Calculated properties

amorphous SiO2 slab bearing 4.1 OH per square nanometer of surface, band of the Si-O stretch of O bonded to Hf and Si (mixed with the Si-O stretch of OH bonded to Si; the lower in wavenumber of 2 such; one mode per cell) at the reacting site before the step (O)2Hf(NEtMe)2* + H2O → (O)2Hf(NEtMe)(OH)* + HNEtMe (earlier: Hf(NEtMe)4 binds at O-H and loses NEtMe as HNEtMe, then the grafted group loses NEtMe as HNEtMe to another O-H), A_cell = 1.5 nm² / DFT-PBEsol (remark: not checked against measurements; one small patch, and a learned potential made the glass; rough, from few k-points) / in-plane IR intensity per cell (x + y): 1100 km/mol